Computed values

Hf2Hg3Cs2S8 [P-1] by MACE-MPA-0 (machine-learned potential) (remark: without LO-TO splitting) => top zone-centre optical mode 359 cm⁻¹
BaAu2 [P6/mmm], on the lattice of BaCu2 by PET-OMat-S (machine-learned potential) (remark: without LO-TO splitting) => top zone-centre optical mode 206 cm⁻¹
Al4As3Sb [Pmm2] by GFN1-xTB (tight binding) (remark: without LO-TO splitting) => top zone-centre optical mode 358 cm⁻¹
PdIrO4 [Cmmm], +2.25% biaxial strain in the (001) plane by DFT-HSE06 (remark: without LO-TO splitting) => top zone-centre optical mode 709 cm⁻¹
Nb3S5Se [P3m1] by r2SCAN+D3(BJ) (remark: without LO-TO splitting) => top zone-centre optical mode 395 cm⁻¹
MgMnIn2F6 [Fm-3m] by MACE-MPA-0 (machine-learned potential) (remark: without LO-TO splitting) => top zone-centre optical mode 408 cm⁻¹
δ-AuSn [P63/mmc], +0.5% uniaxial strain along [0001] by GAM (remark: without LO-TO splitting) => top zone-centre optical mode 120 cm⁻¹
MgAl2GeN4 [Pm] by DFT-PBEsol (remark: without LO-TO splitting) => top zone-centre optical mode 830 cm⁻¹
NiAs-type titanium monosulphide, +4.5% shear strain between [11-20] and [1-100] by DFT-PBEsol (remark: without LO-TO splitting) => top zone-centre optical mode 362 cm⁻¹
MgBa2H6 [Fm-3m] by DFT-r2SCAN (remark: without LO-TO splitting) => top zone-centre optical mode 1261 cm⁻¹
HfTa2O7 [Pa-3] by PET-OMAD-S+D3(BJ) (machine-learned potential) (remark: without LO-TO splitting) => top zone-centre optical mode 1010 cm⁻¹
wurtzite CdSe [P63mc], +2% biaxial strain in the (10-10) plane, other dimensions held by PET-OMat-S (machine-learned potential) (remark: without LO-TO splitting) => top zone-centre optical mode 161 cm⁻¹